| Crystal | Symmetry | Method | Remark | Result |
|---|---|---|---|---|
| K2NiF4-type Ba₂ZrS₄ | - | r2SCAN+SOC | The undoped crystal's own electrons and holes change the coefficient by 10 μV/K or more up to 10¹⁹ per cm³ at 900 K, and the second set's often at heavier doping and lower temperature too. Those values, of which some even have their sign reversed, hang on the gap, and on giving electrons and holes the same relaxation time. r2SCAN usually makes a gap too narrow. HSE06 gives these bands a gap of 1.35 eV | a-axis Seebeck coefficient αa (undoped, T = 600 K) -688 μV/K; a-axis Seebeck coefficient αa (undoped, T = 900 K) -477 μV/K; undoped c-axis Seebeck coefficient at 600 K 1035 μV/K; undoped c-axis Seebeck coefficient at 900 K 784 μV/K |
| cubic Sc₃SnB | Pm3̄m | r2SCAN+SOC | The undoped crystal's own electrons and holes change the coefficient by 10 μV/K or more up to 10²¹ per cm³ at 300 K, up to 10²¹ at 600 K and up to 10²¹ at 900 K, and the second set's often at heavier doping and lower temperature too. Those values hang on the overlap, and on giving electrons and holes the same relaxation time. r2SCAN can close a real gap. HSE06 gives these bands no gap | Seebeck coefficient at zero doping and T = 300 K 36 μV/K; Seebeck coefficient at zero doping and T = 600 K 37 μV/K; Seebeck coefficient at zero doping and T = 900 K 35 μV/K |
| hexagonal Na₃As | P6₃/mmc | r2SCAN+SOC | The undoped crystal's own electrons and holes change the coefficient by 10 μV/K or more up to 10¹⁸ per cm³ at 600 K and up to 10¹⁹ at 900 K, and the second set's often at heavier doping and lower temperature too. Those values, of which some even have their sign reversed, hang on the gap, and on giving electrons and holes the same relaxation time. r2SCAN usually makes a gap too narrow. HSE06 gives these bands a gap of 0.66 eV | Seebeck coefficient at zero doping and T = 600 K -441 μV/K; Seebeck coefficient at zero doping and T = 900 K -288 μV/K |
| tetragonal LaIrGe₃ | I4mm | r2SCAN+SOC | The undoped crystal's own electrons and holes change the coefficient by 10 μV/K or more up to 10²¹ per cm³ at 300 K, up to 10²¹ at 600 K and up to 10²¹ at 900 K, and the second set's often at heavier doping and lower temperature too. Those values hang on the overlap, and on giving electrons and holes the same relaxation time. HSE06 gives these bands no gap | a-axis Seebeck coefficient αa (undoped, T = 300 K) 0 μV/K; a-axis Seebeck coefficient αa (undoped, T = 600 K) -1 μV/K; a-axis Seebeck coefficient αa (undoped, T = 900 K) -3 μV/K; undoped c-axis Seebeck coefficient at 300 K 6 μV/K; undoped c-axis Seebeck coefficient at 600 K 11 μV/K; undoped c-axis Seebeck coefficient at 900 K 16 μV/K |